Simulation summary

| Compound | Symmetry | System | Functional | Remark | E_f [eV] |
|---|---|---|---|---|---|
| KSO4 | P-1 | neutral O vacancy (site 3 of 4), 24-atom cell, from the pure elements | DFT-LDA | doubtful: it includes the strain energy of another functional's geometry | 2.7 |
| Al4Y3Ge2 | P31m, no. 157 | neutral interstitial N atom (N_i), 27-atom host supercell, chemical potentials taken from the elemental phases | r2SCAN+D3(BJ)-ATM | - | -2.3 |
| SnPbSSe | Cm, no. 8 | neutral S-on-Sn antisite (SSn) (site 1 of 2), 36-atom host supercell, chemical potentials taken from the elemental phases | r2SCAN meta-GGA | doubtful | 1.5 |
| SnRaF6 | R-3, no. 148 | neutral interstitial Li atom (Li_i), 24-atom host supercell, chemical potentials taken from the elemental phases | r2SCAN meta-GGA | doubtful: the cell isn't fully relaxed | -0.5 |
| Pt12CrTi3 | P4/mmm, no. 123 | neutral Ti vacancy (VTi) (site 1 of 2), 32-atom host supercell, chemical potentials taken from the elemental phases | MS1 | doubtful: it includes the strain energy of another functional's geometry | 4.3 |
| Ga3CuTi3 | C2/m, no. 12 | neutral Ti vacancy (VTi) (next to 3 Cu, 6 Ga and 4 Ti), 42-atom host supercell, chemical potentials taken from the elemental phases | r2SCAN+SOC | doubtful: it includes the strain energy of another functional's geometry | 2.2 |
| ordered SrPd2P0.5As1.5 | P-4m2, no. 115 | neutral Pd-on-As antisite (PdAs) (4-fold site), 40-atom host supercell, chemical potentials taken from the elemental phases | AM05 | doubtful: it includes the strain energy of another functional's geometry | 1.3 |
| HfSc2S4 | Cmmm, no. 65 | neutral S vacancy (VS) (4-fold site), 28-atom host supercell, chemical potentials taken from the elemental phases | PET-MAD-S 1.6 (machine-learned potential) | - | 4.7 |
| Zr2WSi2 | P4/mbm | neutral Si vacancy, 30-atom cell, from the pure elements | r2SCAN+SOC | doubtful: it includes the strain energy of another functional's geometry | 3.6 |
| Mo8VTaSi6 | C2, no. 5 | neutral Si vacancy (Vac_Si) (next to 8 Mo, 1 Ta and 1 V), 32-atom host supercell, chemical potentials taken from the elemental phases | vdW-DF-cx | doubtful: it includes the strain energy of another functional's geometry | 3.5 |
| YSiTe3 | - | neutral Y vacancy (VY) in a sheet, 40-atom host supercell, chemical potentials taken from the elemental phases | SevenNet-0+D3(BJ) (machine-learned potential) | - | 4.7 |
| MgTi5Ni6 | C2/m | neutral Mg-on-Ti antisite (site 3 of 3), 24-atom cell, from the pure elements | DFT-LDA | doubtful: it includes the strain energy of another functional's geometry | -0.2 |